First-principles data

HSE06 on r2SCAN geometries run on amorphous InGaZnO4 of low density (4.75 g/cm³), Ga atom (bonded to 4 O; 2.94 Å from the defect) at an O vacancy (charge 0; the missing O was bonded to 1 In, 2 Ga and 1 Zn; nearest metals Ga at 1.6 Å, In at 2.1 Å, Ga at 2.2 Å, Zn at 2.5 Å and Ga at 2.9 Å) (remark: such values missed their lab check; a learned potential made the glass) finished: nuclear quadrupole coupling constant C_Q of ⁷¹Ga = -15.8 MHz
LAK on r2SCAN geometries run on amorphous oxide with a metal composition of In:Ga:Zn = 1:3:2, Ga atom (bonded to 4 O; 2.53 Å from the defect) at an O vacancy (charge +2; the missing O was bonded to 1 In, 1 Ga and 1 Zn; nearest metals In at 2.2 Å, Ga at 2.5 Å, Zn at 2.7 Å, Zn at 3.0 Å and Ga at 3.8 Å) (remark: such values missed their lab check; a learned potential made the glass; includes a lasting rearrangement of the glass; the sign means little, as η is near 1) finished: nuclear quadrupole coupling constant C_Q of ⁷¹Ga = 19.1 MHz
HSE06 on r2SCAN geometries run on amorphous Ga2O3, Ga atom (bonded to 4 O at 1.82 to 1.90 Å), defect-free, quenched sample 3 (remark: such values missed their lab check; a learned potential made the glass) finished: nuclear quadrupole coupling constant C_Q of ⁷¹Ga = -17.0 MHz
LAK on r2SCAN geometries run on amorphous oxide with a metal composition of In:Ga:Zn = 1:2:1, Ga atom (bonded to 4 O at 1.81 to 1.87 Å), pristine, quenched model 3 (remark: such values missed their lab check; a learned potential made the glass) finished: nuclear quadrupole coupling constant C_Q of ⁷¹Ga = 20.1 MHz
LAK on r2SCAN geometries run on amorphous InGaO_x (In/Ga = 1/2), Ga atom (neighbours O at 1.86, 1.86, 1.87 and 1.98 Å; H at 1.81 Å; nearest metal In at 2.97 Å; 1.81 Å from the defect) at interstitial H (charge -1; as H on metal; nearest metals Ga at 1.8 Å, In at 1.9 Å, In at 2.7 Å, Ga at 2.9 Å and Ga at 3.4 Å) (remark: such values missed their lab check; a learned potential made the glass; usually not the lowest form at this charge) finished: nuclear quadrupole coupling constant C_Q of ⁷¹Ga = -10.1 MHz, η_Q = 0.80
HSE06 on r2SCAN geometries run on amorphous oxide with a metal composition of In:Ga:Zn = 2:3:1, Ga atom (bonded to 4 O at 1.79 to 1.88 Å) (the higher in coupling of 2 such), pristine, quenched model 2 (remark: such values missed their lab check; a learned potential made the glass) finished: nuclear quadrupole coupling constant C_Q of ⁷¹Ga = -23.5 MHz
HSE06 on r2SCAN geometries run on amorphous InGaO_x (In/Ga = 1/1), Ga atom (bonded to 4 O; to 5 O without the defect; 3.98 Å from the defect) at an O vacancy holding one H (charge +1; as H on metal; the missing O was bonded to 2 In and 2 Ga; nearest metals In at 2.2 Å, Ga at 2.4 Å, Ga at 2.4 Å, In at 2.8 Å and Ga at 3.4 Å) (remark: such values missed their lab check; a learned potential made the glass) finished: nuclear quadrupole coupling constant C_Q of ⁷¹Ga = -24.7 MHz
r²SCAN run on amorphous oxide with a metal composition of In:Ga:Zn = 4:2:3, Ga atom (bonded to 4 O; 2.75 Å from the defect) at interstitial H (charge +1; as a hydroxyl; nearest metals Ga at 2.5 Å, In at 2.5 Å, In at 2.6 Å, Ga at 2.7 Å and In at 2.8 Å) (remark: such values missed their lab check; a learned potential made the glass) finished: nuclear quadrupole coupling constant C_Q of ⁷¹Ga = 11.8 MHz, η_Q = 0.82
r²SCAN run on amorphous oxide with a metal composition of In:Ga:Zn = 3:1:2, Ga atom (bonded to 5 O; 3.51 Å from the defect) at an O vacancy (charge +2; the missing O was bonded to 1 In, 1 Ga and 2 Zn; nearest metals Zn at 2.6 Å, Zn at 2.9 Å, Ga at 3.1 Å, In at 3.1 Å and In at 3.4 Å) (remark: such values missed their lab check; a learned potential made the glass; includes a lasting rearrangement of the glass) finished: nuclear quadrupole coupling constant C_Q of ⁷¹Ga = -23.6 MHz, η_Q = 0.39
LAK on r2SCAN geometries run on amorphous oxide with a metal composition of In:Ga:Zn = 2:1:2, Ga atom (bonded to 4 O; 3.10 Å from the defect) at interstitial H (charge -1; as a hydroxyl; nearest metals Zn at 2.5 Å, In at 2.6 Å, Ga at 2.6 Å, Zn at 2.6 Å and Zn at 2.7 Å) (remark: such values missed their lab check; a learned potential made the glass; it may ionize in a larger cell; metals trap two of the electrons, and in HSE06 such forms are almost never as stable as charge +1; the sign means little, as η is near 1) finished: nuclear quadrupole coupling constant C_Q of ⁷¹Ga = -13.6 MHz
r²SCAN run on amorphous oxide with a metal composition of In:Ga:Zn = 5:1:3, Ga atom (bonded to 4 O at 1.77 to 1.88 Å), pristine, quenched model 2 (remark: such values missed their lab check; a learned potential made the glass; the sign means little, as η is near 1) finished: nuclear quadrupole coupling constant C_Q of ⁷¹Ga = -17.7 MHz, η_Q = 0.90
r²SCAN run on amorphous InGaO_x (In/Ga = 1/5), Ga atom (bonded to 5 O; 3.69 Å from the defect) at an O vacancy (charge 0; the missing O was bonded to 3 Ga; nearest metals Ga at 1.5 Å, Ga at 1.8 Å, Ga at 2.1 Å, Ga at 3.2 Å and Ga at 3.5 Å) (remark: such values missed their lab check; a learned potential made the glass) finished: nuclear quadrupole coupling constant C_Q of ⁷¹Ga = -14.8 MHz, η_Q = 0.55
r2SCAN with semicore states run on amorphous oxide with a metal composition of In:Ga:Zn = 2:2:1, Ga atom (bonded to 4 O at 1.83 to 1.93 Å), pristine, quenched model 1 (remark: such values missed their lab check; a learned potential made the glass) finished: nuclear quadrupole coupling constant C_Q of ⁷¹Ga = 22.1 MHz
r2SCAN with semicore states run on amorphous oxide with a metal composition of In:Ga:Zn = 4:1:1, Ga atom (bonded to 4 O at 1.82 to 1.90 Å), pristine, quenched model 3 (remark: such values missed their lab check; a learned potential made the glass) finished: nuclear quadrupole coupling constant C_Q of ⁷¹Ga = 18.2 MHz
LAK on r2SCAN geometries run on amorphous oxide with a metal composition of In:Ga:Zn = 2:1:1, Ga atom (bonded to 4 O; 3.70 Å from the defect) at an O vacancy (charge 0; the missing O was bonded to 1 In, 1 Ga and 1 Zn; nearest metals Ga at 1.5 Å, In at 1.9 Å, Zn at 2.5 Å, Ga at 3.4 Å and Zn at 3.5 Å) (remark: such values missed their lab check; a learned potential made the glass; the sign means little, as η is near 1) finished: nuclear quadrupole coupling constant C_Q of ⁷¹Ga = -9.4 MHz
HSE06 on r2SCAN geometries run on amorphous GaZnO_x (Ga/Zn = 5/1), Ga atom (bonded to 4 O; 3.26 Å from the defect) at an O vacancy (charge +2; the missing O was bonded to 1 Ga and 2 Zn; nearest metals Ga at 2.3 Å, Zn at 2.9 Å, Ga at 2.9 Å, Zn at 2.9 Å and Ga at 3.3 Å) (remark: such values missed their lab check; a learned potential made the glass; the sign means little, as η is near 1) finished: nuclear quadrupole coupling constant C_Q of ⁷¹Ga = -16.0 MHz
HSE06 on r2SCAN geometries run on amorphous InGaO_x (In/Ga = 3/1), Ga atom (bonded to 4 O at 1.82 to 1.92 Å), pristine, quenched model 1 (remark: such values missed their lab check; a learned potential made the glass) finished: nuclear quadrupole coupling constant C_Q of ⁷¹Ga = 18.4 MHz
r²SCAN run on amorphous GaZnO_x (Ga/Zn = 1/1), Ga atom (bonded to 4 O; 3.85 Å from the defect) at an O vacancy (charge 0; the missing O was bonded to 3 Ga; nearest metals Ga at 1.5 Å, Ga at 1.7 Å, Ga at 2.7 Å, Zn at 3.1 Å and Zn at 3.2 Å) (remark: such values missed their lab check; a learned potential made the glass; the sign means little, as η is near 1) finished: nuclear quadrupole coupling constant C_Q of ⁷¹Ga = 15.0 MHz, η_Q = 0.92
r2SCAN with semicore states run on amorphous In-Ga-Zn oxide (In:Ga:Zn = 1:1:4), Ga atom (bonded to 4 O at 1.79 to 1.86 Å), defect-free, quenched sample 4 (remark: such values missed their lab check; a learned potential made the glass) finished: nuclear quadrupole coupling constant C_Q of ⁷¹Ga = 14.4 MHz